{"formula": "Au2PdSn (100) surface", "sg": "I-4m2, #119", "case": "6.1 Å thin film", "xc": "HSE12s", "theoretical band gap [eV]": 0.00}
{"formula": "HfZr4Se7Te3", "sg": "P3m1, #156", "case": "Bi substitutional on Zr (Bi(Zr)) (site 1 of 4), 25% Bi-doped", "xc": "HSEsol+SOC", "density of states within about 0.4 eV of the Fermi level [states/eV per atom]": 0.179}
{"formula": "zinc-blende BP", "sg": "F-43m, #216", "case": "Mn substitutional on B (Mn(B)), substitution level 1/27", "xc": "r²SCAN", "substitution energy [eV]": 3.12}
{"formula": "RuNiSi", "case": "thin (001)-oriented layer, ca. 10 Å thick, in the ordered crystal's own setting, outermost Ni sites occupied by Ir", "xc": "HSE", "theoretical band gap [eV]": 0.00}
{"formula": "Pt12CoNi2", "sg": "I4/m, #87", "xc": "GGA-PBEsol", "density of states within about 0.4 eV of the Fermi level [states/eV per atom]": 1.448, "spin polarisation near the Fermi level [%]": -22.35, "largest spin moment on one atom [μB]": 1.972, "energy of mixing from Pt4Ni and Pt4Co in the I4/m structure [meV/atom]": 0.656}
{"formula": "Sc5HfN4 (100) surface", "sg": "C2/m, #12", "case": "20.2 Å thin film", "xc": "r²SCAN", "mean distance to the nearest neighbour [Å]": 2.211, "distance between the film's outermost nuclei [Å]": 18.07, "shortest distance between two atoms [Å]": 2.177}
{"formula": "MgCdZn4O6", "sg": "Cmmm, #65", "xc": "r²SCAN", "density [g/cm³]": 6.587, "mean distance to the nearest neighbour [Å]": 2.102, "lattice constant a [Å]": 4.399, "lattice constant b [Å]": 12.94, "lattice constant c [Å]": 4.378, "mean distance from Mg to its 6 nearest neighbours [Å]": 2.165}
{"formula": "Co2CuAl2", "sg": "R-3m, #166", "case": "Pt substitutional on Co (Pt(Co)), substitution level 1/14", "xc": "SOGGA", "density of states within about 0.4 eV of the Fermi level [states/eV per atom]": 0.977, "spin polarisation near the Fermi level [%]": -47.98, "net spin moment of the cell [μB]": 14.51, "largest spin moment on one atom [μB]": 1.159}
{"formula": "KNa2PO3S", "sg": "Cm", "case": "neutral Na-on-K antisite, 32-atom cell", "xc": "GGA-PBEsol", "theoretical widest gap near the Fermi level [eV]": 3.694, "theoretical gap between filled and empty levels [eV]": 3.694}
{"formula": "Ta5Ru6Pt (001) surface", "sg": "Immm, #71", "case": "12.7 Å thin film", "xc": "r2SCAN+SOC", "remark": "doubtful: it includes the strain energy of another functional's geometry", "surface energy [J/m²]": 2.89}
{"formula": "Y2SiSe", "sg": "P4/mmm", "case": "neutral B interstitial, 32-atom cell, from the pure elements", "xc": "GGA-PBEsol", "formation energy [eV]": 1.32}
{"formula": "AuSb (110) surface", "sg": "Fm-3m, #225", "case": "6.0 Å thin film", "xc": "HSE", "remark": "doubtful", "work function [eV]": 4.56}
{"formula": "In2SnTeO8", "sg": "Cmmm", "case": "Bi substituting for Sn, 1 in 4", "xc": "MS0", "theoretical widest gap near the Fermi level [eV]": 0.842, "theoretical gap between filled and empty levels [eV]": 0.000}
{"formula": "TlFeF6", "sg": "R-3, #148", "case": "neutral F self-interstitial (F(i)), supercell size: 32 atoms", "xc": "PBE0", "remark": "doubtful", "theoretical widest gap near the Fermi level [eV]": 2.620}
{"formula": "RhPd6Ni", "sg": "P4/mmm", "xc": "GGA-PBEsol", "lattice constant a [Å]": 3.824, "lattice constant c [Å]": 7.656}
{"formula": "CsMnF4", "sg": "P4/n, #85", "case": "neutral Mn vacancy defect (v(Mn)), supercell size: 24 atoms", "xc": "HSE", "remark": "doubtful: the cell, or its vacuum, may be too small for this result", "theoretical widest gap near the Fermi level [eV]": 2.928, "theoretical gap between filled and empty levels [eV]": 2.928}
{"formula": "L10 VRh", "xc": "WC", "density of states within about 0.2 eV of the Fermi level [states/eV per atom]": 1.086, "mean Fermi velocity [10⁵ m/s]": 4.409}
{"formula": "NbMo5 (010) surface", "sg": "C2/m, #12", "case": "6.7 Å thin film", "xc": "HSE", "theoretical band gap [eV]": 0.00}
{"formula": "Mg2Co3Ga", "sg": "R-3m, #166", "case": "neutral Mg antisite on the Ga site (Mg(Ga)), vs. pure elements, 24 atoms/cell", "xc": "PET-OMat-S (machine-learned potential)", "formation energy [eV]": 1.34}
{"formula": "SnBiSbTe4", "case": "neutral Sn-on-Sb antisite in a sheet, 28-atom cell", "xc": "GGA-PBEsol", "work function [eV]": 4.97}
{"formula": "NiAu2", "sg": "I4/mmm, #139", "case": "Ag substitutional on Au (Ag(Au)), substitution level 1/18", "xc": "r²SCAN", "substitution energy [eV]": 0.06}
{"formula": "ZrCu2In", "case": "(110) film, about 9 Å thick, with Co for the outermost Cu", "xc": "HISS", "remark": "doubtful", "net magnetic moment [μB per atom]": 0.37}
{"formula": "Hf8Al2C3N3", "sg": "P-3m1", "case": "P substituting for N (site 2 of 2), 1 in 9", "xc": "r²SCAN", "density of states within about 0.4 eV of the Fermi level [states/eV per atom]": 0.252}
{"formula": "La2YSb2", "sg": "P4/mbm, #127", "case": "Ga substitutional on Sb (Ga(Sb)), substitution level 1/16", "xc": "HSE", "density of states within about 0.4 eV of the Fermi level [states/eV per atom]": 0.648}
{"formula": "MoP2", "sg": "P21, #4", "xc": "PBEsol+DMFT", "largest lasting moment of a d shell in the paramagnet [μB]": 0.000, "largest instantaneous moment of a d shell [μB]": 1.706, "mass enhancement of the quasiparticles": 1.084}
{"formula": "TiRu3Al2", "sg": "P-3m1, #164", "xc": "GGA-PBEsol", "lowest optical phonon at the zone centre (negative if imaginary) [cm⁻¹]": 175.6}
{"formula": "Ag2In2GeO6", "sg": "C2/m, #12", "case": "F substitutional on O (F(O)) (4-fold site), substitution level 1/18", "xc": "HSE", "remark": "doubtful: it includes the strain energy of another functional's geometry", "substitution energy [eV]": -0.03}
{"formula": "WMo3Se7Te", "sg": "Pm, #6", "case": "neutral Se antisite on the Mo site (Se(Mo)) (next to 4 Se and 2 Te), vs. pure elements, 24 atoms/cell", "xc": "HSE", "remark": "doubtful: it includes the strain energy of another functional's geometry", "formation energy [eV]": 5.36}
{"formula": "Ba11SrZn12Ga4", "sg": "P1, #1", "xc": "HSE", "density of states within about 0.4 eV of the Fermi level [states/eV per atom]": 0.699}
{"formula": "Ca5Mg4Al", "sg": "P4/mmm, #123", "case": "neutral Ca vacancy defect (v(Ca)) (site 1 of 3), vs. pure elements, 40 atoms/cell", "xc": "LDA", "remark": "doubtful: it includes the strain energy of another functional's geometry", "formation energy [eV]": 1.54}
{"formula": "V3MoO6", "sg": "R3, #146", "case": "S substitutional on O (S(O)) (site 2 of 2), substitution level 1/24", "xc": "GGA-PBEsol", "remark": "doubtful: it relaxed to a cell whose proportions differ from the given one's by over 8%", "density of states within about 0.4 eV of the Fermi level [states/eV per atom]": 0.491, "spin polarisation near the Fermi level [%]": 19.10, "net spin moment of the cell [μB]": 12.2, "largest spin moment on one atom [μB]": 1.102}
{"formula": "Ti8Zn", "sg": "I4/mmm, #139", "xc": "BEEF-vdW", "density of states within about 0.2 eV of the Fermi level [states/eV per atom]": 1.339}